First-principles data

LDA gives the (112̄0) surface plane of Al2 As1 P1 (space group #187) (film thickness 10.9 Å) a calculated bandgap energy of 0.0 eV.